Computed values

Calculations on B diffusion along the Σ9 (114)[1-10] symmetric tilt grain boundary in bcc Mo with RPBE (remark: the same calculation in r2SCAN missed its lab check) yield a ΔE_sub of B relative to the most stable B state there of 1.34 eV and an interstitial boron energy relative to the most stable boron state there of 0.00 eV.